* 3C-SiC, B_C center, in its lowest form at each charge: DD-r2SCAN (remark: the spin is unsure; not checked against measurements) relaxation volume (charge state +1, electron reservoir at the VBM) 4.7 Å3, relaxation volume (charge state +1, electron reservoir at the CBM) 4.4 Å3, strain derivative of the defect formation energy, dE_f/dε, for biaxial tension in the (001) plane, q = +1, E_F at the VBM -93 meV/%, strain sensitivity of the defect formation energy under [110] uniaxial tensile stress, signed minimum over orientations (q = +1, Fermi level at VBM) -78 meV/%, max. dE_f/dε over orientations (uniaxial stress ∥ [110], tensile ε > 0, q = +1, E_F = E_VBM) -21 meV/%
* AlN, Pd_i center, in the lowest form on its migration path: HSE06 hybrid DFT (remark: not checked against measurements) relaxation volume of the defect with charge 0 16.9 Å3
* HfO2 in Pca21, N on O's site next to a vacancy of O, in the lowest form on its migration path: HSE06 hybrid DFT (remark: a rival form or path lies close; not checked against measurements) relaxation volume (charge state -1, electron reservoir at the VBM) 0.5 Å3, relaxation volume (charge state -1, electron reservoir at the CBM) -0.9 Å3
* Si, Ir_Si center, in its lowest form at each charge: r2SCAN meta-GGA relaxation volume of the defect with charge 0 -2.8 Å3, slope of the defect formation energy versus biaxial strain in the (001) plane (tensile positive) for charge state 0 21 meV/%, strain derivative of the defect formation energy for uniaxial stress along [110] (tensile strain positive), charge state 0, minimum over defect orientations -16 meV/%, dE_f/dε for uniaxial stress ∥ [110] (ε > 0 in tension, q = 0, max. over orientations) 36 meV/%
* bixbyite In2O3, Rh_In center, in its lowest form at each charge: r2SCAN meta-GGA (remark: not checked against measurements) relaxation volume of the defect with charge 0 -6.3 Å3, slope of the defect formation energy versus biaxial strain in the (001) plane (tensile positive) for charge state 0 66 meV/%, strain derivative of the defect formation energy for uniaxial stress along [110] (tensile strain positive), charge state 0, minimum over defect orientations 18 meV/%, dE_f/dε for uniaxial stress ∥ [110] (ε > 0 in tension, q = 0, max. over orientations) 26 meV/%
* C54 TiSi2, In_Si center: DFT (PBEsol) (remark: not checked against measurements) relaxation volume ΔV_rel 10.5 Å3, slope of the defect formation energy versus biaxial strain in the (001) plane (tensile positive) -155 meV/%, slope of defect formation energy vs. axial tensile strain, uniaxial stress in the [100] direction -74 meV/%
* InGaZnO4 in P2/m, Al on Zn's site next to a vacancy of In, with its cations ordered, in its lowest form at each charge: HSE06 hybrid DFT (remark: not checked against measurements) relaxation volume (charge state -1, electron reservoir at the VBM) -3.5 Å3, relaxation volume (charge state -1, electron reservoir at the CBM) -7.2 Å3
* C in Fd-3m, vacancy of C next to a vacancy of C, in its lowest form at each charge: r2SCAN meta-GGA (remark: the spin is unsure) relaxation volume (charge state -1, electron reservoir at the VBM) -0.3 Å3, relaxation volume (charge state -1, electron reservoir at the CBM) -1.1 Å3, minimum dE_f/dε over defect orientations for biaxial tensile strain in the (001) plane, q = -1, E_F at the VBM -28 meV/%, max. slope of formation energy vs. (001) biaxial tensile strain across orientational variants of the defect, q = -1, E_F = VBM 34 meV/%, strain sensitivity of the defect formation energy under [110] uniaxial tensile stress, signed minimum over orientations (q = -1, Fermi level at VBM) -54 meV/%, max. dE_f/dε over orientations (uniaxial stress ∥ [110], tensile ε > 0, q = -1, E_F = E_VBM) 29 meV/%